Computed values

1. HfTiAl (P-3m1, #164), (10-13) surface plane: DFT-r2SCAN (remark: perhaps lowered by a distortion) surface energy 1.99 J/m²
2. Mg3Rh3Ga (Cmmm, #65), (310) surface plane: DFT-r2SCAN surface energy 1.49 J/m²
3. Hf4GaP (P4/mcc, #124), (112) surface plane: r2SCAN+rVV10 surface energy 2.30 J/m²
4. Li2AgSn2 (I4_1/amd, #141), (101) surface plane: r2SCAN+rVV10 surface energy 0.82 J/m²
5. Ti5N4 (I4/m), (310) surface: DFT-r2SCAN surface energy 1.74 J/m²
6. ordered ZnBeTe1.9375S0.0625 (Imm2, #44), (010) surface plane: DFT-r2SCAN surface energy 0.36 J/m²
7. MnNi9Ga2 (P4/mmm), (100) surface: DFT-r2SCAN surface energy 2.27 J/m²
8. ZrBe8Sn7As12P4 (P1, #1), (1-11) surface plane: DFT-r2SCAN surface energy 0.88 J/m²
9. Hf2TiN3 (I4/mmm), (001) surface: DFT-PBEsol surface energy 1.32 J/m²
10. half-Heusler LiGaSn (F-43m), (331) surface: DFT-r2SCAN surface energy 0.82 J/m²
11. MgZr4N5 (I4/m, #87), (001) surface plane: DFT-r2SCAN surface energy 1.57 J/m²
12. AgGe2As3 (Cc, #9), (021) surface plane: DFT-r2SCAN surface energy 0.49 J/m²
13. Tl2CdBr2Cl2 (Ama2, #40), (031) surface plane: r2SCAN+rVV10 surface energy 0.27 J/m²
14. TbFeSi2 (P21/m), (100) surface: DFT-r2SCAN surface energy 1.54 J/m²
15. TiV2C2 (Immm, #71), (103) surface plane: DFT-r2SCAN surface energy 2.28 J/m²
16. NdAg6Zn6 (Immm, #71), (100) surface plane: DFT-r2SCAN surface energy 1.11 J/m²